Computed values

With HSE06 hybrid DFT, we obtain for hafnium-site magnesium neighboring hafnium-site scandium in monoclinic HfO2 (remark: the host may rearrange around Mg_Hf–Sc_Hf(+2); another spin is within 0.1 eV) a net spin moment (charge +2) of 1 μB.